Computed values

With RPBE on rescaled r2SCAN geometries, we obtain for brittle cleavage along a (111) sheet of In solutes occupying Si lattice sites in CoSi2 (cobalt disilicide) (Fm-3m) (fluorite-type structure, 2.05 In per nm² or 1 per 4 primitive cells of the plane, neutral cell, cut between atomic planes 1.53 Å apart, with Si outermost on both sides) (remark: not checked against measurements) a rigid ΔW_sep per In atom (doped minus pure crystal) of -1.00 eV, a critical stress σ_c for rigid cleavage, estimated at the r²SCAN peak-stress opening of 21.7 GPa and a relative change in peak traction compared with the pure crystal, estimated at the r2SCAN peak opening of -13.6 %.